First-principles data

added Ru atom in a-As₂Se₃, mean over the most stable site of each cell by r2SCAN+rVV10 on r2SCAN geometries (remark: not checked against measurements; a learned potential made the glass; the guest binds to a flaw of the glass in some cells) => (+2/+1) defect level above the top of the valence band 0.16 eV, (+1/0) defect level above the top of the valence band 0.31 eV, (0/−1) defect level above the top of the valence band 0.84 eV
rhombohedral LaAlO3 [R-3c], interstitial Pd, in the lowest form on its migration path by HSE06 (remark: rough, as the host's stress is far from linear; depends on the cell's size; not checked against measurements) => lowest principal value of the elastic dipole tensor for q = +2, E_F = E_VBM (positive = expansive) 18.6 eV, second-largest principal value of the elastic dipole tensor P_ij at q = +2 with the Fermi level at the valence band edge (positive sign for expansion) 22.5 eV, P_1 in the +2 charge state for E_F = E_v (elastic dipole principal values ordered P_1 ≥ P_2 ≥ P_3, positive for dilatation of the crystal) 39.4 eV